DFT results

When Al1 O8 V1 W2 in No. 13 is calculated with PBE+U, the enthalpy of formation is -2.47 eV atom⁻¹.